DFT results

| Compound | Symmetry | System | Theory | Calculated band gap E_g [eV] | observed |
|---|---|---|---|---|---|
| ZrPbO3 | Pnma | - | mBJ | 3.60 | - |
| wurtzite AlP | P63mc | at 1 GPa | PBE | 1.93 | AlP (F-43m) at ambient pressure: band gap 2.45 eV (300 K, indirect) |
| SnCdSi2O7 | C2 | (001)-plane biaxial strain: +1.5%, cell clamped out of plane | PBEsol | 2.16 | - |
| In2ZnO4 | Pnma | under 3 GPa | PBEsol | 0.68 | - |